chalcopyrite-type LiPN$_{2}$ by diffusion Monte Carlo on cohesion (with LDA's fixed nodes) => cohesive energy by diffusion Monte Carlo 4.64 eV per atom
(C$_{4}$H$_{4}$N$_{2}$)(C$_{2}$I$_{2}$) (No. 2) by diffusion Monte Carlo on cohesion (with LDA's fixed nodes) => cohesive energy by diffusion Monte Carlo 4.52 eV per atom
KIO$_{4}$ (No. 88) by diffusion Monte Carlo on cohesion (with LDA's fixed nodes) => cohesive energy by diffusion Monte Carlo 2.92 eV per atom
SiAs$_{4}$Se$_{8}$ (No. 81) by diffusion Monte Carlo on cohesion (with LDA's fixed nodes) => cohesive energy by diffusion Monte Carlo 3.02 eV per atom
Rb$_{2}$Sr(CO$_{3}$)$_{2}$ (No. 166) by diffusion Monte Carlo on cohesion (with LDA's fixed nodes) => cohesive energy by diffusion Monte Carlo 5.33 eV per atom
α-BeO by diffusion Monte Carlo on cohesion (with LDA's fixed nodes) => cohesive energy by diffusion Monte Carlo 6.10 eV per atom [lab value: cohesive energy 1183.1 kJ/mol (298 K, standard enthalpy of atomisation)]
Sr$_{3}$B$_{2}$N$_{4}$ (No. 221) by diffusion Monte Carlo on cohesion (with LDA's fixed nodes) => cohesive energy by diffusion Monte Carlo 5.30 eV per atom
CsSi$_{2}$O$_{4}$(OH) (No. 12) by diffusion Monte Carlo on cohesion (with LDA's fixed nodes) => cohesive energy by diffusion Monte Carlo 5.55 eV per atom
Ba$_{2}$OTe (No. 129) by diffusion Monte Carlo on cohesion (with LDA's fixed nodes) => cohesive energy by diffusion Monte Carlo 4.67 eV per atom
Sr$_{2}$CaAsN (No. 74) by diffusion Monte Carlo on cohesion (with LDA's fixed nodes) => cohesive energy by diffusion Monte Carlo 3.64 eV per atom
ordered MgSe$_{0.5}$S$_{0.5}$ (No. 166) by diffusion Monte Carlo on cohesion (with LDA's fixed nodes) => cohesive energy by diffusion Monte Carlo 3.71 eV per atom
BaCa$_{2}$O$_{3}$ (No. 164) by diffusion Monte Carlo on cohesion (with LDA's fixed nodes) => cohesive energy by diffusion Monte Carlo 5.33 eV per atom
Na$_{2}$Te$_{4}$O$_{9}$ (No. 2) by diffusion Monte Carlo on cohesion (with LDA's fixed nodes) => cohesive energy by diffusion Monte Carlo 3.63 eV per atom
BaSiTeO$_{6}$ (No. 149) by diffusion Monte Carlo on cohesion (with LDA's fixed nodes) => cohesive energy by diffusion Monte Carlo 5.10 eV per atom
Sr2CaO3 (Fddd) by diffusion Monte Carlo on cohesion (with LDA's fixed nodes) => cohesive energy by diffusion Monte Carlo 5.29 eV per atom
Rb$_{2}$Ba$_{2}$O$_{3}$ (No. 12) by diffusion Monte Carlo on cohesion (with LDA's fixed nodes) => cohesive energy by diffusion Monte Carlo 3.89 eV per atom